[transition-state theory on r2SCAN+rVV10] bare Cu(111), reaction RuO4 → RuO3* + O* at a full inhibitor layer of (dimethylamino)dimethyl(octyl)silane (bound by SiMe2(nOct)(NMe2) → SiC12H28N* + ½ H2; 1.3 per nm²), less one molecule per cell,, 1.48 nm² cell, gas at 10 Pa (remark: not checked against measurements; with estimated vibrations): Arrhenius parameter Ea for the rate constant from the adsorbed state at 250 °C = 0.81 eV, log10 of the prefactor of the reaction from the adsorbed state in s⁻¹ at 250 °C = 13.2, log10 of the first-order rate constant for reaction of the adsorbed species, in s⁻¹, at 250 °C = 5.4, log10 of the backward rate constant (s⁻¹) at 250 °C = 9.9, log10(forward TOF / s⁻¹) at 250 °C, without the back reaction = 4.2